Simulation summary

crystal, case, theory, remark, "TS N···Si distance, shorter reacting contact [Å]", d_long(N-Si) of the reacting pairs at the TS [Å], "TS Si···O distance, shorter reacting contact [Å]", d_long(Si-O) of the reacting pairs at the TS [Å], interatomic distance between the reacting hafnium and oxygen atoms at the transition state [Å]
"dried amorphous SiO2, with strained, exposed Si and 1.4 free OH per nm²", "reaction Hf(NMe2)4 → HfC4H12N2* + C2H6N* + C2H6N* (Hf(NMe2)4 = tetrakis(dimethylamido)hafnium) at a full inhibitor layer of butanethiol (bound by BuSH → C4H9S* + H*; 0.7 per nm²), 1.45 nm² cell", r2SCAN+rVV10, an unconfirmed saddle; one patch of a glass that a learned potential made; the slab has a lower form, 1.89, 2.42, 1.68, 1.92, 2.40